Simulation summary

Calculations on Nb2NiSi2 (Immm, no. 71) with PBEsol yield an electronic DOS in a window of about ±0.4 eV centered on the Fermi energy of 0.350 states/eV per atom, a shear modulus (VRH average) of 134.1 GPa, a Hill Young's modulus EH of 333.1 GPa and a ν (Hill average) of 0.242.

Calculations on Cd substituting for Ag (Cd_Ag) in Y2RuAgC (P4/mmm, no. 123) (1 of 6 replaced) with GAM (remark: doubtful: it includes the strain energy of another functional's geometry) yield a substitutional energy of -0.2 eV.

Calculations on KLaHfZrO6 (Cm) with PBEsol yield an atomic volume of 19 Å³/atom.

With r2SCAN, we obtain for Sc substituting for Ru in B2 TiRu (Pm-3m) (25% Sc) an electronic DOS in a window of about ±0.4 eV centered on the Fermi energy of 0.909 states/eV per atom.

With HSE06, we obtain for Sc substituting for Ca (Sc_Ca) in CaPd4P2 (P42/mnm, no. 136) (1 of 4 replaced) (remark: doubtful: it relaxed to a cell whose proportions differ from the given one's by over 8%) an electronic DOS in a window of about ±0.4 eV centered on the Fermi energy of 0.337 states/eV per atom.

Calculations on the Ba3Pt7Ga2(100) surface (C2/m, no. 12) (slab thickness = 9.2 Å) with MACE-MPA-0 (machine-learned potential) yield a surface energy σ of 0.9 J m-2.

With AM05, we obtain for Ti substituting for Bi (Ti_Bi) (3-fold site) in pilsenite (Bi4Te3) (1 of 16 replaced) (remark: doubtful: it includes the strain energy of another functional's geometry) a substitutional energy of 1.3 eV.

With r2SCAN, we obtain for a neutral vacancy on the Sr sublattice (V_Sr) (next to 6 Cu, 1 Ga and 6 Sr) in Sr4Cu3Ga (Pmm2, no. 25) (32-atom simulation cell, with respect to the elemental phases) a ΔEf of 1.6 eV.

With r2SCAN, we obtain for AlB2-type vanadium diboride a lattice parameter a of 2.988 angstrom and a unit-cell edge length c of 3.016 angstrom. Experiment gives VB2 (P6/mmm) a = 2.998, c = 3.055 Å (C32 (AlB2 type)).

Calculations on the CuIrS2(100) surface (C2/m, no. 12) (slab thickness = 11.7 Å) with optB86b-vdW yield a calculated bandgap energy of 0.3 eV.

Calculations on the Pd7BiTe2(100) surface (I4/mmm, no. 139) (slab thickness = 4.3 Å) with PBEsol yield a surface energy σ of 0.9 J m-2.

Calculations on BaCaGa6SiGe (Amm2, no. 38) with PET-OMat-S (machine-learned potential) yield a compression modulus of 50 GPa.

With AM05, we obtain for Ta substituting for Ru (Ta_Ru) in Ru2B3 (P63/mmc, no. 194) (1 of 16 replaced) (remark: doubtful: it includes the strain energy of another functional's geometry) a substitutional energy of 0.4 eV.

With r2SCAN+SOC, we obtain for a neutral Zr vacancy (site 1 of 2) in Zr4InC2Se (P-6m2) (32-atom cell, from the pure elements) a ΔEf of 4.5 eV.

Calculations on a neutral Sr-on-Pt antisite (4-fold site) in Sr2Pt4Si3 (C2) (36-atom cell, from the pure elements) with AM05 (remark: doubtful: it includes the strain energy of another functional's geometry) yield a ΔEf of 2.0 eV.

Calculations on C substituting for N (next to 4 Hf and 2 W) in HfW3N2 (P4mm) (1 in 8) with HSE06 yield an electronic DOS in a window of about ±0.4 eV centered on the Fermi energy of 0.239 states/eV per atom.

Calculations on Y2RuNi3Ga4 (P-4m2) with SG4 yield an electronic DOS in a window of about ±0.4 eV centered on the Fermi energy of 0.597 states/eV per atom.

With HSE06, we obtain for BaGa2Se4 (Cccm, no. 66) a calculated widest band gap in the vicinity of the Fermi level of 2.884 eV and a calculated energy separation between the highest filled and lowest empty states of 2.884 eV.

Calculations on P substituting for C (P_C) (next to 3 Hf, 2 Nb and 1 Ta) in Hf3Ta2NbC6 (P-1, no. 2) (1 of 12 replaced) with r2SCAN yield an electronic DOS in a window of about ±0.4 eV centered on the Fermi energy of 0.286 states/eV per atom.

Calculations on SnPtSe4 (P-3m1, no. 164) with rev-vdW-DF2 yield an electronic DOS in a window of about ±0.4 eV centered on the Fermi energy of 0.215 states/eV per atom.

Calculations on HgMg2Te2Se (P3m1, no. 156) with PBEsol yield an atomic volume of 32 Å³/atom.

Calculations on the Ti4CoCu3(100) surface (I4mm, no. 107) (slab thickness = 8.6 Å) with LDA yield an electronic DOS in a window of about ±0.2 eV centered on the Fermi energy of 0.862 states/eV per atom.

With HSE06, we obtain for the In3AlO6(11-20) surface (P-6m2, no. 187) (slab thickness = 6.8 Å) a valence band maximum below the vacuum level of 6.9 eV.

Calculations on the CoNiCuAl2(11-20) surface (P3m1, no. 156) (slab thickness = 7.8 Å) with vdW-DF2 yield a surface energy σ of 1.3 J m-2.

With PBEsol, we obtain for the Hf2AsP(11-20) surface (P63/mmc, no. 194) (slab thickness = 7.4 Å) an electronic DOS in a window of about ±0.2 eV centered on the Fermi energy of 0.548 states/eV per atom.

With SG4, we obtain for yttrium tetraboride (P4/mbm, no. 127) an electronic DOS in a window of about ±0.4 eV centered on the Fermi energy of 0.115 states/eV per atom.

Calculations on a neutral vacancy on the Rh sublattice (V_Rh) in Hf2Rh (Fd-3m, no. 227) (24-atom supercell) with PBEsol yield an electronic DOS in a window of about ±0.4 eV centered on the Fermi energy of 0.961 states/eV per atom.

With rVV10, we obtain for a 2D sheet of PtInF6 (C2/m, no. 12) (2 layers thick) (remark: doubtful: the average over energy may be far from the value at the Fermi level itself, and can even change the other way) an electronic DOS in a window of about ±0.2 eV centered on the Fermi energy of 0.602 states/eV per atom.

With PBEsol, we obtain for a neutral vacancy on the N sublattice (V_N) (site 2 of 3) in Hf6Ta2C5N3 (Pm, no. 6) (32-atom simulation cell, with respect to the elemental phases) a ΔEf of 2.3 eV.

Calculations on a neutral vacancy on the Al sublattice (V_Al) (site 3 of 4) in Sc3InAl4N8 (Pm, no. 6) (48-atom simulation cell, with respect to the elemental phases) with LDA (remark: doubtful: it includes the strain energy of another functional's geometry) yield a ΔEf of 9.3 eV.

With PET-OMat-S (machine-learned potential), we obtain for the Ca2RhAl3(10-10) surface (P63/mmc, no. 194) (slab thickness = 4.8 Å) a surface energy σ of 0.8 J m-2.

With r2SCAN+SOC, we obtain for the La5IrGa2(100) surface (Pbam, no. 55) (slab thickness = 19.8 Å) a workfunction of 2.4 eV.